First-principles data

## SrRu2P2 (space group I4/mmm, No. 139)
r²SCAN results
rms displacement along one axis at 0 K (Sr): 0.044 Å
rms displacement along one axis at 0 K (Ru): 0.034 Å
rms displacement along one axis at 0 K (P): 0.045 Å

## CuAlTeSe (space group I2_12_12_1, No. 24)
r²SCAN results
rms displacement along one axis at 0 K (Cu): 0.054 Å
rms displacement along one axis at 0 K (Al): 0.053 Å
rms displacement along one axis at 0 K (Te): 0.038 Å
rms displacement along one axis at 0 K (Se): 0.043 Å